First-principles data

Compound, System, Method, Remark, Result
dissociation of BOC(CF3)(CHC(CF3)(O))* into hfac* and B* on Ir(100), hfac: hexafluoroacetylacetonate, rev-vdW-DF2, not checked against measurements, reaction energy (each species adsorbed separately) -0.03 eV
amorphous ZrSiO4, "reaction Zr-O + NH3 → Zr-NH2 + H-O of one molecule with one Zr-O bond, at one 1.93 Å bond picked for a low transition state and for a low product, with the attacked Zr bonded to 7 O, and the leaving O to 2 Zr at an angle of 116° to the bond", r2SCAN on r2SCAN+rVV10 geometries, the same calculation in r2SCAN+rVV10 missed its lab check on reaction energies; a learned potential made the glass; other bonds change too; the search is unsure in glasses with a metal; the attacked bond doesn't fully break, "reaction energy (from the free gas and the empty glass, negative if favourable) -0.47 eV"
α-cristobalite SiO2(101) with 4.9 single silanols per nm², "reaction O-H* + O-Zr(NMe2)3* → (O)2Zr(NMe2)2* + HNMe2 (later ligand exchange; following O-H* + Zr(NMe2)4 → O-Zr(NMe2)3* + HNMe2; the grafted Zr is bonded to one O and one OH of the surface), 1.63 nm² cell", HSE06-D3(BJ)//r2SCAN+rVV10, not checked against measurements; the starting surface has a lower form, "reaction energy (to the separated products) -0.26 eV; reaction energy (to the separated products, at the best site found) -0.37 eV; reaction energy (to the adsorbed products, before desorption) -1.09 eV; desorption energy of the gaseous product 0.83 eV"
the reaction SiF(CH3)2* → Si(CH3)2* + F* on Pt(111), -, RPBE//rev-vdW-DF2, not checked against measurements, reaction energy (each species adsorbed separately) 1.52 eV
chlorine-terminated m-HfO2(-111) with a Cl surface density of 9.2 nm⁻², "ligand transfer Cl* + HCOOH → HCOO* + HCl, which hands HCOO to a top Hf atom (originally bonded to 4 O and 3 Cl), 1.31 nm² slab cell", HSE06-D3(BJ)//r2SCAN+rVV10, not checked against measurements; a far lower form of the product probably exists; includes the strain of a crowded layer, "reaction energy (from the separated reactants to the adsorbed products, before desorption) 0.51 eV"
Ge(111) with one H on each top Ge atom, "etch step (*Ge)SiCl3 + Cl(g) → *Ge• + SiCl4(g) (Cl• breaking the last Si-Ge back bond, from the Si side), 1.25 nm² slab cell", rev-vdW-DF2//r2SCAN+rVV10, not checked against measurements; without the halogen atom's spin-orbit coupling, "reaction energy (from the separated reactants to the separated products, at the best site found) -1.76 eV"
reaction Rh(MeCp)(chd)* + O* → Rh(cyclo[C(CH2)CHCHCHCH])(chd)* + OH* on Rh(100), "chd: 1,3-cyclohexadiene", RPBE//rev-vdW-DF2, "this method puts whole depositions too far uphill; an adsorbed state has a lower form, perhaps behind a barrier; an adsorbate's ring lies on the surface, and has nearly left its metal", reaction energy (each species adsorbed separately) -2.04 eV
amorphous WO3 network, "reaction W-O + HF → W-F + H-O of one molecule with one W-O bond, one bond chosen as representative, 1.94 Å long, coordination 6 O at the attacked W and 2 W at the leaving O, angle at that O 121°", PBE0-D3(BJ) on r2SCAN+rVV10 geometries, "the same calculation in r2SCAN+rVV10 missed its lab check on reaction energies; a learned potential made the glass; its cells are open ones, with large voids; the search is unsure in glasses with a metal; the attacked bond doesn't fully break", "reaction energy (from the free gas and the empty glass, negative if favourable) 0.41 eV"
the reaction cyclo[CH(SiH2)CHCHCHCH]* → cyclo[CH(SiH)CHCHCHCH]* + H* on Si/Ti-terminated Ti5Si3(0001), -, RPBE//rev-vdW-DF2, not checked against measurements; the program warned about an electronic state, reaction energy (each species adsorbed separately) -0.22 eV
Ta(CH3)(NH)Cl(ads) → Ta(CH3)Cl(ads) + NH(ads) on ε-TaN(10-11) (N termination), -, rev-vdW-DF2, this method puts whole depositions too far uphill, reaction energy (each species adsorbed separately) 0.45 eV
[CH3][N]1[Si]2[N]([CH3])[C]12[CH3]* → cyclo[C(CH3)(NCH3)N(CH3)Si]* step at the Co(0001) surface, -, RPBE//rev-vdW-DF2, not checked against measurements, reaction energy (each species adsorbed separately) 1.65 eV
HCl(ads) → Cl(ads) + H(ads) on Ni/Si-terminated NiSi(111) with a preadsorbed Cl coverage of 6.9 nm⁻², slab cell with a surface area of 1.16 nm², rev-vdW-DF2, "not checked against measurements; the layer rearranges into a higher form than its reference, and a lower one may exist", reaction energy (each species adsorbed separately) -0.42 eV
reaction AlH(CH3)2* → Al(CH3)2* + H* on Al-terminated RuAl(100) precovered with 1.9 chd per nm², "1.61 nm² cell, chd: 1,3-cyclohexadiene", rev-vdW-DF2, this method puts whole depositions too far uphill; the program warned about an electronic state, reaction energy (each species adsorbed separately) 0.62 eV
otherwise bare Si(001)-2×1 with a single-atomic-layer Ge termination, "reaction GeCl3* → GeCl2* + Cl* (decomposition of an adsorbed fragment; the group's Cl moves to a surface Ge atom that is two bonds from its site, and its Ge atom bonds to a surface Ge atom that is two bonds from its site) at the two atoms of one dimer (Ge-GeCl3 and Ge-Cl), in-plane supercell area 2.36 nm²", HSE06-D3(BJ)//r2SCAN+rVV10, "not checked against measurements; a state with two lone dangling bonds may have a lower, spin-polarized form", reaction energy -0.12 eV
3C-SiC(001) 2×1 covered by H, "reaction H(g) + H* → H2(g) (abstraction by a radical) at a surface Si atom, in-plane supercell area 1.52 nm²", rev-vdW-DF2//r2SCAN+rVV10, not checked against measurements, "reaction energy (from the separated reactants to the separated products) -1.06 eV; reaction energy (from the separated reactants to the adsorbed products, before desorption) -1.10 eV; desorption energy of the gaseous product 0.04 eV"
reaction CN* → C* + N* on Si-terminated HfSi(210) (axes b < c < a), -, r2SCAN+rVV10//rev-vdW-DF2, not checked against measurements; the surface itself rearranges, reaction energy (each species adsorbed separately) -0.22 eV
CuCl(110), "ligand transfer Cl* + CH3COOH → CH3COO* + HCl, which hands CH3COO to a top Cu atom (originally bonded to 3 Cl), 1.60 nm² cell", r2SCAN+rVV10, "not checked against measurements; the ligand ends on another atom; the product has a lower form; the whole slab distorted, so it may not be the real surface", reaction energy (from the separated reactants to the separated products) 0.84 eV
HCHO(ads) → CH2(ads) + O(ads) on HfN(100) with mixed Hf/N termination, -, r2SCAN+rVV10//rev-vdW-DF2, not checked against measurements, reaction energy (each species adsorbed separately) -0.31 eV
reaction Si3H8* → SiH3SiH2* + SiH3* on Ni-terminated δ-Ni2Si(100) (axes b < a < c) precovered with 2.9 PF3 per nm², slab cell with a surface area of 1.05 nm², r2SCAN+rVV10//rev-vdW-DF2, "not checked against measurements; the layer rearranges into a higher form than its reference, and a lower one may exist; an adsorbate has partly split; it may split as it lands", reaction energy (each species adsorbed separately) -1.35 eV
"TiN(111), with a full layer of NH in the places of the next N", "reaction N-H* + BCl3 → N-BCl2* + HCl (first ligand exchange), 0.93 nm² cell", rev-vdW-DF2//r2SCAN+rVV10, not checked against measurements, "reaction energy (from the separated reactants to the separated products) -0.77 eV; reaction energy (from the separated reactants to the adsorbed products, before desorption) -1.08 eV; desorption energy of the gaseous product 0.31 eV"
clean (110) surface of InP, "etch step (*Br)(*P)InBr2 → the surface without it + InBr3(g) (InBr3 leaving; once the site has reacted with 3 Br2), 1.47 nm² slab cell", ωB97M-V//r2SCAN+rVV10, not checked against measurements, reaction energy (to the separated products) 1.55 eV; desorption energy of the gaseous product 2.05 eV
reaction N2H4* → 2 NH2* on Ru(10-15) precovered with 0.6 cymene per nm², "1.69 nm² cell, cymene: p-cymene", r2SCAN+rVV10//rev-vdW-DF2, not checked against measurements; the search may have missed a lower arrangement of the layer, reaction energy (each species adsorbed separately) -2.67 eV
reaction Al(C2H5)3Br* → Al(C2H5)3* + Br* on Al-terminated D023-ZrAl3(110), -, rev-vdW-DF2, this method puts whole depositions too far uphill, reaction energy (each species adsorbed separately) -0.59 eV
a-Si3N4 surface model with 4.3 NH2 sites and 4.3 NH sites per nm², "etch step (*N)3Si(NH2) + HCl(g) → (*N)3SiCl + NH3(g) (HCl replacing NH2), four-coordinate Si site, Si-N = 1.72/1.75/1.77/1.77 Å in the initial state, 1.72 Å bond dissociates, 1.16 nm² periodic cell", HSE06-D3(BJ)//r2SCAN+rVV10 with a ωB97M-V cluster correction, "not checked against measurements; its edge-sharing tetrahedra may be unusually reactive; one patch of a glass that a learned potential made; one site of one small amorphous model; the surface is metastable, as it has a lower form", "reaction energy (from the separated reactants to the separated products) -0.59 eV; reaction energy (from the separated reactants to the adsorbed products, before desorption) -1.01 eV; desorption energy of the gaseous product 0.42 eV"
"a-SiC:H (42 at.% H, Si40C44H60)", "reaction Si-H + HBr → Si-Br + H2 of one molecule with one Si-H bond, lowest-lying among such bonds considered", PBE0-D3(BJ) on r2SCAN+rVV10 geometries, the same calculation in r2SCAN+rVV10 missed its lab check on reaction energies; the glass is a bond-switching model, "reaction energy (from the free gas and the empty glass, with the by-product removed to the gas, negative if favourable) -1.11 eV"
clean GaAs(111)B-2×2, "reaction Sb(CH3)3(g) → Sb(CH3)2* + CH3* (dissociative adsorption) at two atoms of one trimer (bare As and bare As), 1.66 nm² cell", rev-vdW-DF2//r2SCAN+rVV10, not checked against measurements; other bonds change too, reaction energy (from the separated reactants to the product) 0.51 eV
reaction Ti(CH3)2Cp2* → Ti(CH3)2(Cp)* + (Cp)* on Si-terminated TiSi(210) (axes b < c < a), -, RPBE//rev-vdW-DF2, this method puts whole depositions too far uphill, reaction energy (each species adsorbed separately) -0.43 eV
a-SiO_x with x = 1.5 (simulation cell: Si44O66), "reaction Si-Si + HCl → Si-Cl + H-Si of one molecule with one Si-Si bond, one site selected for a low-lying transition state, d(Si–Si) = 2.38 Å, attacked Si with 3 O and 1 Si neighbors, leaving Si with 2 O and 2 Si, ∠ at the latter = 108°, 108° and 115° from this bond", rev-vdW-DF2 on r2SCAN+rVV10 geometries, the same calculation in r2SCAN+rVV10 missed its lab check on reaction energies; the glass is a bond-switching model, "reaction energy (from the free gas and the empty glass, negative if favourable) -0.59 eV"
AlH(CH3)2* → Al(CH3)2* + H* on Al/Ni-terminated NiAl(110) with 3.0 Me-amd per nm², "1.64 nm² cell, Me-amd: N,N'-dimethylacetamidinate", r2SCAN+rVV10//rev-vdW-DF2, this method puts whole depositions too far uphill, reaction energy (each species adsorbed separately) -0.62 eV
decomposition of surface-bound Mo(PF3)2 to surface-bound Mo(PF3) and PF3 on silicon-terminated Mo5Si3(110), -, rev-vdW-DF2, this method puts whole depositions too far uphill; a ligand is bound by another atom than usual, reaction energy (each species adsorbed separately) 0.35 eV
amorphous As2Se3 network, "reaction As-Se + NH3 → As-NH2 + H-Se of one molecule with one As-Se bond, typical-bond average, N = 3", r2SCAN+rVV10, this method missed its lab check on reaction energies; a learned potential made the glass; at some sites the attacked bond doesn't fully break, "reaction energy (from the free gas and the empty glass, negative if favourable) 1.17 eV"
SiHBr2* dissociation to SiHBr* + Br* over the hexagonal MoSi2(10-11) surface with Si termination, -, optB88-vdW//rev-vdW-DF2, not checked against measurements; the surface itself rearranges; a bond is so stretched that an adsorbate may be little more than its pieces, reaction energy (each species adsorbed separately) -0.59 eV